amorphous ZrF4 model, reaction ZrBr2* + F* + SiBr4(g) → ZrBr3* + SiFBr3(g) at a top Zr atom (originally bonded to 6 F), surface unit cell of 1.39 nm²; HSE06-D3(BJ)//r2SCAN+rVV10 (remark: not checked against measurements; a state may be metastable; one site of one small amorphous model); reaction energy ΔE for taking up the ligand 0.26 eV
fluorinated monoclinic HfO2(-111), with 18.3 F per nm², reaction Hf* + F* + Sn(acac)2(g) → Hf(acac)* + SnF(acac)(g) at a top Hf atom (originally bonded to 6 F; already out on the surface, 6.3 Å from its lattice site), in a rebuilt form of the surface, 1.31 nm² cell; RPBE//r2SCAN+rVV10 (remark: not checked against measurements; the surface has many rebuilt forms, and lower ones may exist; the surface is metastable, as it has a lower form); reaction energy ΔE for taking up the ligand -0.11 eV
(110) facet of CuCl, reaction Cu(SMe2)* + SMe2(g) → Cu(SMe2)2* at a top Cu atom (originally bonded to 3 Cl), surface unit cell of 1.60 nm²; r2SCAN+rVV10 (remark: not checked against measurements; the whole slab distorted, so it may not be the real surface); reaction energy ΔE for taking up the ligand -0.96 eV
GaN(0001) at θ(F) = 0.75 ML with respect to top-layer Ga, reaction Ga* + F* + HNMe2(g) → Ga(NMe2)* + HF(g) at a top Ga atom (originally bonded to 3 N and 3 F), surface unit cell of 1.40 nm²; rev-vdW-DF2//r2SCAN+rVV10 (remark: not checked against measurements; the polar slab has an unscreened field); reaction energy ΔE for taking up the ligand -0.09 eV
fluorinated MgO(111), with 13.1 F per nm², reaction Mg* + F* + CH4(g) → Mg(CH3)* + HF(g) at a top Mg atom (originally bonded to 3 O and 3 F), 1.22 nm² cell; RPBE//r2SCAN+rVV10 (remark: not checked against measurements); reaction energy ΔE for taking up the ligand 3.20 eV
amorphous SiO2 with 1.4 free OH per nm², reaction Si(SCH3)3* + CH3SH(g) → Si(SCH3)4* + H* (on O) at a top Si atom (originally bonded to 4 O), 1.45 nm² cell; ωB97M-V//r2SCAN+rVV10 (remark: not checked against measurements; a state is an ion pair, not a neutral adsorbed molecule; a state may be metastable; one patch of a glass that a learned potential made; the site is in a strained three-membered ring; the surface is metastable, as it has a lower form); reaction energy ΔE for taking up the ligand -0.08 eV
(10-14) facet of MnCl2, reaction Mn* + CNCH3(g) → Mn(CNCH3)* at a top Mn atom (originally bonded to 5 Cl), surface unit cell of 1.58 nm²; ωB97M-V//r2SCAN+rVV10 (remark: not checked against measurements); reaction energy ΔE for taking up the ligand -0.86 eV
(111) facet of BaF2, reaction Ba* + F* + HNMe2(g) → Ba(NMe2)* + HF(g) at a top Ba atom (originally bonded to 7 F), surface unit cell of 1.48 nm²; RPBE//r2SCAN+rVV10 (remark: not checked against measurements); reaction energy ΔE for taking up the ligand 2.60 eV
(10-14) facet of FeCl2, reaction Fe* + Cl* + HI(g) → FeI* + HCl(g) at a top Fe atom (originally bonded to 5 Cl), surface unit cell of 1.50 nm²; r2SCAN+rVV10 (remark: not checked against measurements); reaction energy ΔE for taking up the ligand -0.06 eV
alpha-AlF3 (01-12) slab with one surplus AlF3 formula unit on the surface, reaction Al* + THF(g) → Al(THF)* at the added Al atom (originally bonded to 5 F), surface unit cell of 1.92 nm²; ωB97M-V//r2SCAN+rVV10 (remark: not checked against measurements; a state may be metastable); reaction energy ΔE for taking up the ligand -1.18 eV
amorphous HfOF2 model, reaction Hf(PMe3)* + PMe3(g) → Hf(PMe3)2* at a top Hf atom (originally bonded to 6 F), surface unit cell of 1.39 nm²; ωB97M-V//r2SCAN+rVV10 (remark: not checked against measurements; a state may be metastable; one site of one small amorphous model); reaction energy ΔE for taking up the ligand -1.18 eV
clean Y2O3(111) surface of the bixbyite phase, reaction YCl3* + en(g) → YCl3(en)* (en = ethylenediamine) at a top Y atom (originally bonded to 5 O), surface unit cell of 1.94 nm²; HSE06-D3(BJ)//r2SCAN+rVV10 (remark: not checked against measurements; a state may be metastable); reaction energy ΔE for taking up the ligand -0.80 eV